Calculated properties

According to PBEsol on HSE06 geometries, a Ti dopant on a Si site paired with a Si vacancy defect (Ti_Si–Vac_Si) in 4H-carborundum (space group P63mc) (4H polytype, charge -3, spin 1/2, on the hexagonal site of Si and the quasi-cubic site of Si, about C1 symmetry, nucleus: C with 3 Si at 1.83 Å, with the most spin) has a ¹³C isotropic hyperfine parameter a_iso of 89.6 MHz, a dipolar part of the ¹³C hyperfine interaction, (A∥ − A_iso)/2 of 48.2 MHz and a Voronoi atomic spin population ρ of 0.549 electrons.